DFT results

Q: What does GAM give for D022 VPd3 (sheared by +1.5% between the [100] and [001] axes) (remark: doubtful)?
A: The energy relative to the unstrained cell is 1.188 meV/atom and the shear stress is 1.602 GPa.

Task: estimate the PBEsol result for Al1 N4 Sc2 Y1 in R-3m ((10-10)-plane biaxial strain: +1.6%, cell clamped out of plane).
Answer: energy relative to the unstrained cell 8.705 meV/atom and mean in-plane stress, positive in tension 7.495 GPa

Q: What does PBEsol give for Cd2 Mg2 Te5 Zn1 in R3m (sheared by +1.12% between the [0001] and [1-100] axes)?
A: The energy relative to the unstrained cell is 0.150 meV/atom and the shear stress is 0.131 GPa.

Q: What does rVV10 give for gamma-GaSe in R3m (-0.8% uniaxial deformation along [11-20])?
A: The energy relative to the unstrained cell is 0.401 meV/atom and the uniaxial stress, positive in tension is -0.630 GPa.